Simulation summary

Crystal	Symmetry	Case	Functional	Surface energy per unit area [J m⁻²]
ZrMoO4	I4_1/amd	(213) slab	DFT (r2SCAN)	1.23
perovskite YTiO3	Pnma	(001) slab	DFT (r2SCAN)	1.44